Computed values

* WSnS2Se2 (P2/m, no. 10), at 2 GPa: LDA density of states N(E) averaged over approximately EF ± 0.2 eV 0.423 states/eV per atom